DFT results

- Sc6AgTe2 (Pnma): DFT-r2SCAN average Bader volume per Sc atom 16.9 Å3, average Bader volume per Ag atom 36.6 Å3, average Bader volume per Te atom 37.0 Å3
- UGaNaO5 (No. 15): DFT-r2SCAN average Bader volume per Na atom 9.5 Å3, average Bader volume per Ga atom 9.1 Å3, average Bader volume per U atom 14.1 Å3, average Bader volume per O atom 16.8 Å3
- LaAuZn2 (Amm2): DFT-r2SCAN average Bader volume per La atom 21.9 Å3, average Bader volume per Au atom 25.4 Å3, average Bader volume per Zn atom 17.5 Å3
- SnInMg2La (No. 107): DFT-r2SCAN average Bader volume per La atom 27.1 Å3, average Bader volume per Mg atom 8.2 Å3, average Bader volume per In atom 44.4 Å3, average Bader volume per Sn atom 45.2 Å3
- GdLiSi2 (No. 62): DFT-r2SCAN average Bader volume per Li atom 3.5 Å3, average Bader volume per Gd atom 18.9 Å3, average Bader volume per Si atom 26.5 Å3
- Ru2OF5 (No. 152): DFT-r2SCAN average Bader volume per Ru atom 11.4 Å3, average Bader volume per O atom 12.3 Å3, average Bader volume per F atom 12.3 Å3
- Ga5Ni2Ti (No. 139): DFT-r2SCAN average Bader volume per Ti atom 11.1 Å3, average Bader volume per Ni atom 12.2 Å3, average Bader volume per Ga atom 14.8 Å3
- SnGa4Ba4Se12 (No. 114): r2SCAN+rVV10 average Bader volume per Ba atom 27.4 Å3, average Bader volume per Ga atom 14.0 Å3, average Bader volume per Sn atom 20.7 Å3, average Bader volume per Se atom 34.9 Å3
- AmCsTe4 (No. 125): r2SCAN+rVV10 average Bader volume per Cs atom 40.9 Å3, average Bader volume per Am atom 22.8 Å3, average Bader volume per Te atom 40.0 Å3
- GaAu3Sr2 (No. 69): DFT-r2SCAN average Bader volume per Sr atom 19.2 Å3, average Bader volume per Au atom 30.7 Å3, average Bader volume per Ga atom 21.8 Å3
- MgV2O4 (Cm): r2SCAN+U average Bader volume per Mg atom 4.8 Å3, average Bader volume per V atom 8.3 Å3, average Bader volume per O atom 13.3 Å3
- K6ZnO4 (P63mc): DFT-r2SCAN average Bader volume per K atom 19.3 Å3, average Bader volume per Zn atom 10.9 Å3, average Bader volume per O atom 18.4 Å3